{"formula": "monoclinic ZrO2", "sg": "P21/c", "case": "Ge on Zr's site next to Y on Zr's site, charge 0, spin 1/2, about C1 symmetry, nucleus: Ge with 6 O at 1.86 to 2.02 Å, part of the defect, 2.87 Å from the atom with the most spin", "xc": "HSE06", "remark": "a lower, rearranged state exists", "⁷³Ge NQCC (eQV_zz/h) [MHz]": -4.38, "asymmetry parameter η": 0.81, "∫(ρ↑ − ρ↓) dV over the atom's Voronoi cell [electrons]": -0.005, "integrated s spin density inside the atomic PAW sphere [electrons]": -0.002, "p contribution to the site's PAW-sphere spin magnetisation [electrons]": -0.004, "atomic d spin population ρ_d (PAW sphere) [electrons]": -0.001}
{"formula": "surface obtained by adding 7.2 F atoms per nm² to bare Mo(110)", "case": "recoil ejection of F from the surface, outward normal impulse on an outermost fluorine atom bound to the surface via 3 molybdenum neighbors, 0.84 nm² simulation cell at 0 K", "xc": "r2SCAN molecular dynamics", "remark": "not checked against measurements", "estimated outward kinetic energy of the ejected F atom after a recoil of 7.853 eV [eV]": 2.35}
{"formula": "rutile SnO2", "sg": "P42/mnm", "case": "Al on Sn's site, net spin 1 μB at charge 0 and 0 μB at charge -1", "xc": "HSE06", "remark": "such energies were too low in their lab check", "vertical luminescence energy for conduction-band electron capture, initial defect charge 0 [eV]": 0.83, "E_opt (vertical), hole photoionization to the valence band from charge 0 [eV]": 2.03}
{"formula": "polar orthorhombic HfO₂", "sg": "Pca2₁, no. 29", "case": "Sc replacing Hf paired with H at an interstitial site, charge -1, spin 1/2, about C1 symmetry, nucleus: H with 1 O at 1.03 Å, 2 Hf at 2.32 to 2.57 Å and 1 Sc at 2.39 Å, part of the defect and with the most spin", "xc": "PBEsol on HSE06 geometries", "remark": "this charge is never the stable one; the electron may be partly the host's own", "¹H Fermi contact coupling [MHz]": 32.6, "¹H anisotropic hyperfine constant b (A∥ = a + 2b) [MHz]": 17.5, "∫(ρ↑ − ρ↓) dV over the atom's Voronoi cell [electrons]": 0.230}